Computed values

thortveitite-type indium disilicate
functional: DFT (PBEsol)
mean Si–neighbor distance (5 nearest neighbors): 1.860 Å